DFT results

## underdense amorphous InGaZnO₄ of density 5.53 g/cm³, In atom (neighbours O at 2.04, 2.06, 2.11, 2.23 and 2.29 Å; nearest metal In at 3.19 Å; 2.81 Å from the defect) at interstitial H (charge 0; as H on metal; nearest metals In at 2.1 Å, In at 2.7 Å, In at 2.8 Å, Zn at 3.0 Å and In at 3.4 Å)
HSE06 on r²SCAN geometries results
remark: a learned potential made the glass; this method's Ga and In couplings were 30 to 70% too small in two measured radicals; the isotropic part lacks core polarization; this form is never the stable one in HSE06
¹¹⁵In hyperfine tensor average (Axx + Ayy + Azz)/3: -49.8 MHz
smallest-magnitude eigenvalue of the In-115 hyperfine matrix: -46.9 MHz
principal ¹¹⁵In hyperfine coupling constant of intermediate magnitude: -51.1 MHz
¹¹⁵In hyperfine interaction along the principal axis of strongest coupling: -51.4 MHz